Simulation summary

SnAuYS3 in Pnma, #62 by DFT-r2SCAN -> computed electronic band gap 0.59 eV
HfMgN2 in R-3m, #166 by DFT-HSE06 -> computed electronic band gap 2.18 eV